Calculated properties

Formula; Space group; System; Functional; Remark; Result
AgCuIn₂SeSTe₂; P1, no. 1; -; MACE-MPA-0 (machine-learned potential); -; volume 29.1 Å³/atom
half-Heusler TiPtGe; F-43m; -; DFT (r2SCAN); without LO-TO splitting; maximum zone-center phonon frequency (no LO-TO splitting) 248 cm^-1
TiCr₅; C2/m, no. 12; (010) in-plane biaxial strain of -2.4%, no out-of-plane cell relaxation; DFT (r2SCAN); -; "⟨d_NN⟩ 2.424 Å; shortest center-to-vertex distance in the Ti coordination polyhedron 2.432 Å; maximum first-shell Ti–neighbour separation r_max 2.818 Å"
CeScSi; I4/mmm; -2% biaxial strain in the (001) plane; hybrid DFT (HSE06); doubtful; "E_strain 10.46 meV atom⁻¹; mean in-plane stress (negative in compression) -3.421 GPa"